{"formula": "cyclo[C(CHO)CHCHCHCH]_ads → cyclo[C(CO)CHCHCHCH]_ads + H_ads at the platinum (111) surface", "xc": "rev-vdW-DF2", "remark": "not checked against measurements", "ΔE_rxn (species adsorbed separately) [eV]": -0.46}
{"formula": "NH-terminated TiN(111) (1 ML of NH on the sites of the next N layer)", "case": "surface N atom (bonded to H and 3 Ti, and to Hf of the adsorbate; donating an H bond to O; level with the adsorbate-free surface's top heavy atom; one of 3 alike) beside intact adsorbed Hf(OMe)4, adsorbed at an areal density of 1.08/nm²", "xc": "PBEsol ΔSCF on r2SCAN+rVV10 geometries", "remark": "its lab check passed, but had no case like this; an idealized termination", "N 1s core-level binding energy (CLBE, Fermi-level reference, aligned to one measured peak) [eV]": 396.72, "N 1s core-level shift with respect to the substrate line [eV]": -0.71}
{"formula": "monoclinic hafnia", "case": "interstitial H atom complexed with Y incorporated on the Hf sublattice, charge -1, spin 1/2, about C1 symmetry, nucleus: H with 1 O at 0.98 Å, 1 Hf at 2.33 Å and 1 Y at 2.73 Å, part of the defect, 2.33 Å from the atom with the most spin", "xc": "PBEsol on HSE06 geometries", "remark": "this charge is never the stable one", "isotropic ¹H HFCC a_iso [MHz]": 8.08, "¹H dipolar hyperfine coupling T (A∥ = a_iso + 2T) [MHz]": 1.75, "net spin within the atom's Voronoi cell [electrons]": 0.013}
{"formula": "GaN (gallium(III) nitride)", "sg": "P6_3mc, #186", "case": "Ti substituting for Ga at an a-type threading edge dislocation (TED), Burgers vector 1/3⟨11-20⟩, line along [0001], glide plane (1-100), core structure: 8 ring, one defect per 10.4 Å of line", "xc": "HSE06 on r2SCAN geometries", "remark": "not checked against measurements", "most stable charge state at the dislocation core with the Fermi level at mid-gap [e]": 1, "equilibrium charge state q in the bulk for EF = E_VBM + Eg/2 [e]": 1, "charge transition level ε(+1/-1) at the dislocation core, relative to the bulk VBM [eV]": 2.37, "Fermi level above the bulk VBM at which the defect in the bulk changes between charge states +1 and 0 [eV]": 2.94}
{"formula": "β-Si3N4(0001) surface with 6.0 Cl atoms and 6.0 NH groups per nm²", "case": "etch step (*N)2(*NH)SiCl + HCl(g) + H2O(g) → (*N)2SiCl2···*NH2 + H2O(g) (HCl adding across the Si-N back bond (to *NH), with H2O as the proton's relay), A_cell = 1.50 nm²", "xc": "HSE06-D3(BJ)//r2SCAN+rVV10 with a ωB97M-V cluster correction", "remark": "not checked against measurements; the by-product is still bonded", "reaction energy from separated reactants to adsorbed products [eV]": 1.48, "desorption energy of the gas-phase product [eV]": 0.31}
{"formula": "InSb (F-43m) with Si on 1.56% of the Sb sites (2.3×10²⁰ cm⁻³)", "case": "periodic array of neutral dopants, at the undoped r2SCAN+rVV10 lattice, no spin-orbit coupling", "xc": "TASK on r2SCAN geometries", "remark": "not checked against measurements", "doping-induced valence band edge shift (aligned at the host cores) [eV]": 0.026, "Bloch character retained by the valence band edge [%]": 99, "VBM weight on Si [%]": 0.9, "ΔEC on doping (host-core aligned) [eV]": 0.028, "conduction-band-edge spectral weight after doping [%]": 100, "CBM weight on Si [%]": 0.7}
{"formula": "wurtzite aluminum nitride", "case": "Si incorporated on the Al sublattice complexed with Ge incorporated on the Al sublattice, charge -2, atom: Ge with 3 N at 2.10 to 2.51 Å and 2 Al at 2.68 Å, part of the defect", "xc": "r2SCAN ΔSCF", "remark": "such values missed their lab check", "Ge 2p core-level shift with respect to Ge_Al in the +1 charge state [eV]": -4.74, "initial-state Ge 2p binding-energy shift with respect to the Ge_Al defect with charge +1 [eV]": -4.15, "final-state component of the Ge 2p CLS (vs. Ge_Al with q = +1) [eV]": -0.59}
{"formula": "outward diffusion of O at the Ru(10-11) surface", "case": "the most weakly bound atom of an adsorbed layer of 15.1 O atoms/nm² (10 per cell), with the others left on the surface, from its most stable site 2.15 to 4.3 Å deep to that up to 2.15 Å deep", "xc": "BEEF-vdW + harmonic transition-state theory on rescaled rev-vdW-DF2 geometries and vibrations", "remark": "not checked against measurements", "log10 k (k in s⁻¹) at 200 °C": 3.3, "log10 k (k in s⁻¹) at 300 °C": 5.0, "log10 k (k in s⁻¹) at 400 °C": 6.3}